DFT results

formula & symmetry & system & theory & remark & mean electronic dielectric constant ε$_∞$ & long-wavelength index of refraction (isotropic average) \\
\hline
InGa$_3$AlP$_5$ & R3m & under biaxial strain of +1.5% in the (0001) plane & PBEsol & doubtful & 10.43 & 3.230 \\